Computed values

N on O's site near the interface of SiO2 on the polar faces of GaN, 6.0 Å into the amorphous SiO2 from interface 2, the N face, (000-1), of GaN against SiO2, at a site bonded to 2 Si by HSE06 hybrid DFT (remark: one site in one model; a lower electronic state wasn't relaxed; includes a wider rearrangement of the stack; not converged with the cell's size; this method missed its lab check) → thermodynamic charge transition level ε(+3/+2) referenced to the GaN valence band maximum 0.77 eV, CTL (+3/+2) depth below the GaN CBM 2.44 eV, (+3/+2) charge transition level above the a-SiO2 VBM 1.79 eV, trap depth below the conduction band of amorphous SiO2, +3/+2 transition 5.68 eV
a Ga vacancy near the interface of Al2O3 on GaN(0001), 3.4 Å into the GaN from interface 1, the Ga face, (0001), of GaN against Al2O3 by HISS (remark: one site in one model; a metastable level in HSE06; the defect moves or rebonds away from this site; includes a wider rearrangement of the stack; the same calculation in HSE06 missed its lab check) → thermodynamic charge transition level ε(+2/+1) referenced to the GaN valence band maximum 3.51 eV, thermodynamic charge transition level ε(+1/0) referenced to the GaN valence band maximum 1.30 eV
Ga dangling bond (backed by three N) with the Ga replaced by Mg, near the interface of Si3N4 on the polar faces of GaN, Si3N4/GaN interface 1, gallium-polar (0001) orientation of the GaN, 0.6 Å into the GaN by TASK (remark: one site in one model; the defect moves or rebonds away from this site; the same calculation in HSE06 missed its lab check) → thermodynamic charge transition level ε(0/-2) referenced to the GaN valence band maximum 2.84 eV